A neutral Sb vacancy (V_{Sb}) in Hf3Zr3NiSb2 (P31m) (supercell size: 27 atoms, reference: pure elements) was studied in DFT (r2SCAN), where its E_f equals 4.59 eV. Within DFT-LDA, a neutral Al vacancy (V_{Al}) (site 2 of 3) in RuCo2Ni3Al6 (I4mm) (supercell size: 24 atoms, reference: pure elements) (remark: doubtful: it includes the strain energy of another functional's geometry) is found to have an E_f of 3.23 eV. Within MACE-MPA-0 (machine-learned potential), a neutral S vacancy (site 2 of 4) in a sheet of Hf3Ti2S4Se6 (30-atom cell, from the pure elements) is found to have an E_f of 2.30 eV. Within BEEF-vdW, a neutral Al vacancy (V_{Al}) (site 1 of 3) in Ti2Al5 (P-1) (28-atom supercell, Al-rich conditions) (remark: doubtful: it includes the strain energy of another functional's geometry) is found to have an E_f of 1.73 eV. A neutral Zn vacancy in BaCaZn2Ge2 (P-3m1) (24-atom cell, from the pure elements) was studied in DFT (r2SCAN), where its E_f equals 1.38 eV. Within hybrid DFT (HSE06), a neutral Cu-on-Au antisite (Cu_{Au}) in PtAu2Cu4 (I4/mmm) (supercell size: 28 atoms, reference: pure elements) (remark: doubtful: it includes the strain energy of another functional's geometry) is found to have an E_f of 0.20 eV. A neutral Ta vacancy (site 2 of 3) in TaMoC2 (P-6) (36-atom cell, from the pure elements) was studied in MACE-MPA-0 (machine-learned potential), where its E_f equals 5.86 eV. Within MS1, a neutral Pt vacancy (V_{Pt}) (site 5 of 5) in Ru2Pt5AgAl7 (Cm) (supercell size: 45 atoms, reference: pure elements) (remark: doubtful: it includes the strain energy of another functional's geometry) is found to have an E_f of 2.30 eV. A neutral Ge-on-Si antisite in Sc3Ni4Ge2Si2 (Immm) (33-atom cell, from the pure elements) was studied in hybrid DFT (HSE06) (remark: doubtful: it includes the strain energy of another functional's geometry), where its E_f equals 0.42 eV. A neutral Ca vacancy (site 1 of 2) in Ca3Mg4La (P4/mmm) (32-atom cell, from the pure elements) was studied in DFT-LDA, where its E_f equals 1.44 eV. Within r2SCAN+rVV10, a neutral Rh-on-S antisite (Rh_{S}) in PdRh2S4 (I4_1/amd) (supercell size: 28 atoms, reference: pure elements) is found to have an E_f of 3.49 eV. Within DFT (PBEsol), a neutral Fe-on-Pd antisite (site 2 of 4) in NbFe2Pd9 (P4/mmm) (48-atom cell, from the pure elements) (remark: not the ground state) is found to have an E_f of 0.30 eV. A neutral Sc-on-La antisite (Sc_{La}) in Mg6LaSc (P4/mmm) (supercell size: 32 atoms, reference: pure elements) was studied in MACE-MPA-0 (machine-learned potential), where its E_f equals 0.48 eV. Within SevenNet-0 (machine-learned potential), a neutral La self-interstitial (La_{i}) in La3GeSe2 (Immm) (supercell size: 30 atoms, reference: pure elements) is found to have an E_f of 2.97 eV. A neutral Sb-on-vanadium antisite (Sb_{V}) in V4Co5Sb5 (I-4) (supercell size: 28 atoms, reference: pure elements) was studied in hybrid DFT (HSE06), where its E_f equals 1.96 eV. A neutral Sc vacancy (V_{Sc}) (site 2 of 3) in ordered Sc0.6In0.2Ga0.2N (R3m) (supercell size: 40 atoms, reference: pure elements) was studied in SevenNet-l3i5 (machine-learned potential), where its E_f equals 7.29 eV.